crystal; symmetry; system; method; remark; highest phonon wavenumber at q = 0 (without LO–TO splitting) [cm-1]
AlBa₂O₆Ru; Fm-3m, no. 225; -; DFT-r2SCAN; "not the ground state; without LO-TO splitting"; 724
PbSiSn₂; I-42d, no. 122; uniaxial strain ∥ [110]: -1%; MACE-MPA-0 (machine-learned potential); without LO-TO splitting; 244
Al₄SrY; F-43m, no. 216; (110) in-plane biaxial strain of +0.5%; PET-OMAD-S (machine-learned potential); without LO-TO splitting; 334
Ni₄PdSc; F-43m, no. 216; uniaxial strain ∥ [110]: +3%; DFT-r2SCAN; without LO-TO splitting; 359
Ca₂Ge₂RhRu; P-4m2, no. 115; -; PET-OMat-S (machine-learned potential); without LO-TO splitting; 242
Cl₂CoO₂Sr₂; I4/mmm, no. 139; -; DFT-r2SCAN; without LO-TO splitting; 505
CdHgMn₂Te₄; P3m1, no. 156; -; DFT-HSE06; "not the ground state; without LO-TO splitting"; 190
Al₂Au₂BaMg; P-3m1, no. 164; -; AM05; without LO-TO splitting; 306